First-principles data

* K₂CaZrS₄ [#10]: HSE06 lowest Γ-point phonon frequency excluding acoustic modes (imaginary reported as negative) 71.10 cm^-1
* SrCaO₂ [#123], pressurized to 6 GPa: r²SCAN lowest Γ-point phonon frequency excluding acoustic modes (imaginary reported as negative) 154.0 cm^-1, directionally averaged lattice thermal conductivity κL at 300 K 14.50 W m⁻¹ K⁻¹, κph(300 K) perpendicular to the c axis 15.24 W m⁻¹ K⁻¹, phonon thermal conductivity along the c-axis at 300 K 13.00 W m⁻¹ K⁻¹, average lattice thermal conductivity of the isotopically pure crystal at 300 K 14.66 W m⁻¹ K⁻¹
* PbSb₂SnO₆ [#146]: PBEsol lowest Γ-point phonon frequency excluding acoustic modes (imaginary reported as negative) -26.32 cm^-1, average ε∞ 4.485, mean long-wavelength refractive index 2.118, birefringence Δn (ne − no) -0.038
* Ga₅Al₂As₄Sb₃ [#160]: SevenNet-0 (machine-learned potential) lowest Γ-point phonon frequency excluding acoustic modes (imaginary reported as negative) 22.56 cm^-1
* KLaS2 [R-3m], -1.5% uniaxial strain along [1-100]: PBEsol lowest Γ-point phonon frequency excluding acoustic modes (imaginary reported as negative) 94.53 cm^-1, average ε∞ 4.879, mean long-wavelength refractive index 2.209
* Li₂BaSe₂ [#139]: MACE-MPA-0 (machine-learned potential) lowest Γ-point phonon frequency excluding acoustic modes (imaginary reported as negative) 67.24 cm^-1
* Ag2SiSe3 [P21/c], -3.6% uniaxial strain along [010]: PET-OMat-S (machine-learned potential) lowest Γ-point phonon frequency excluding acoustic modes (imaginary reported as negative) 18.35 cm^-1
* CsScS₂ [#194], ε_[11̄00] = -4.5%, uniaxial: HISS lowest Γ-point phonon frequency excluding acoustic modes (imaginary reported as negative) 48.64 cm^-1
* Nb₄RuAlN₂ [#187]: PBEsol lowest Γ-point phonon frequency excluding acoustic modes (imaginary reported as negative) 62.03 cm^-1, ρph(300 K) in the ab plane 47.62 μΩ·cm, e-ph resistivity at 300 K (I ∥ c) 164.0 μΩ·cm, electron-phonon coupling strength λ 0.748, electronic MFP λe (T = 300 K) 2.805 nm
* MnPd₂PtO₆ [#65], +0.75% (001) biaxial strain: MACE-MPA-0 (machine-learned potential) lowest Γ-point phonon frequency excluding acoustic modes (imaginary reported as negative) 111.2 cm^-1
* KB2NbO6 [R-3]: PBEsol lowest Γ-point phonon frequency excluding acoustic modes (imaginary reported as negative) 109.6 cm^-1, average ε∞ 3.671, mean long-wavelength refractive index 1.916, birefringence Δn (ne − no) -0.373
* LaNaOSe [#129]: BEEF-vdW lowest Γ-point phonon frequency excluding acoustic modes (imaginary reported as negative) 67.43 cm^-1
* Cd₃S₂Se [#160]: PBEsol lowest Γ-point phonon frequency excluding acoustic modes (imaginary reported as negative) 33.35 cm^-1
* InAlAsP [#59]: PBEsol lowest Γ-point phonon frequency excluding acoustic modes (imaginary reported as negative) -116.0 cm^-1
* dibarium germanate [#40], lattice fixed to that of Sr₂GeO₄: PBEsol lowest Γ-point phonon frequency excluding acoustic modes (imaginary reported as negative) 46.90 cm^-1, average ε∞ 3.881, mean long-wavelength refractive index 1.970 [measured: unstrained Ba2GeO4 (orthorhombic, Pnma): refractive index = 1.83 (at 589 nm, least principal value)]
* Cr₂Co [#227], -1.5% biaxial strain parallel to (111), zero out-of-plane strain: r²SCAN lowest Γ-point phonon frequency excluding acoustic modes (imaginary reported as negative) 141.0 cm^-1
* platinum(II) sulfate [#82]: r²SCAN lowest Γ-point phonon frequency excluding acoustic modes (imaginary reported as negative) 172.1 cm^-1, directionally averaged lattice thermal conductivity κL at 300 K 22.96 W m⁻¹ K⁻¹, κph(300 K) perpendicular to the c axis 31.24 W m⁻¹ K⁻¹, average lattice thermal conductivity of the isotopically pure crystal at 300 K 23.07 W m⁻¹ K⁻¹
* SrAl2GaGe [Imm2]: PBEsol lowest Γ-point phonon frequency excluding acoustic modes (imaginary reported as negative) 56.11 cm^-1, electron-phonon coupling strength λ 0.504, electronic MFP λe (T = 300 K) 6.847 nm
* Zn2SbTe [Amm2]: MACE-MPA-0 (machine-learned potential) lowest Γ-point phonon frequency excluding acoustic modes (imaginary reported as negative) 46.65 cm^-1
* LiPS [#11]: rVV10 lowest Γ-point phonon frequency excluding acoustic modes (imaginary reported as negative) 79.09 cm^-1
* CaGeC [P4/nmm]: PBEsol lowest Γ-point phonon frequency excluding acoustic modes (imaginary reported as negative) 78.73 cm^-1, ρph(300 K) in the ab plane 33.88 μΩ·cm, e-ph resistivity at 300 K (I ∥ c) 28.13 μΩ·cm, electron-phonon coupling strength λ 0.238, electronic MFP λe (T = 300 K) 8.981 nm
* MgLiVO4 [Cmcm], at 5 GPa: PET-OMAD-S+D3(BJ) (machine-learned potential) lowest Γ-point phonon frequency excluding acoustic modes (imaginary reported as negative) 101.7 cm^-1
* tetra-auricupride (AuCu), ε_[001] = -2.4%, uniaxial: r²SCAN lowest Γ-point phonon frequency excluding acoustic modes (imaginary reported as negative) 143.4 cm^-1
* SrMgPtGe₂ [#119], +0.75% (001) biaxial strain: PBEsol lowest Γ-point phonon frequency excluding acoustic modes (imaginary reported as negative) 70.80 cm^-1
* ZnCd4Se5 [I-4]: r²SCAN lowest Γ-point phonon frequency excluding acoustic modes (imaginary reported as negative) 50.17 cm^-1
* CdLaZnIn2 [I4mm]: SevenNet-0 (machine-learned potential) lowest Γ-point phonon frequency excluding acoustic modes (imaginary reported as negative) 24.16 cm^-1
* Zr8Pt2AgAu [I4/mmm], -1.6% biaxial strain in the (100) plane: MACE-MPA-0 (machine-learned potential) lowest Γ-point phonon frequency excluding acoustic modes (imaginary reported as negative) 40.93 cm^-1
* ZrSn₂S₃Se₃ [#156], +1.5% [112̄0] uniaxial strain, lateral dimensions fixed: PET-MAD-S 1.6+D3(BJ) (machine-learned potential) lowest Γ-point phonon frequency excluding acoustic modes (imaginary reported as negative) 20.39 cm^-1
* KCoO₂ [#129], +1% (001) biaxial strain: r²SCAN (remark: not the ground state) lowest Γ-point phonon frequency excluding acoustic modes (imaginary reported as negative) 100.1 cm^-1
* CSi3 [P-3m1]: GFN1-xTB (tight binding) lowest Γ-point phonon frequency excluding acoustic modes (imaginary reported as negative) 53.69 cm^-1
* MgSe₂ [#58]: PBEsol lowest Γ-point phonon frequency excluding acoustic modes (imaginary reported as negative) 43.45 cm^-1, directionally averaged lattice thermal conductivity κL at 300 K 4.897 W m⁻¹ K⁻¹, average lattice thermal conductivity of the isotopically pure crystal at 300 K 5.053 W m⁻¹ K⁻¹
* Sc₂Mn₃Fe [#166]: PBEsol lowest Γ-point phonon frequency excluding acoustic modes (imaginary reported as negative) 140.4 cm^-1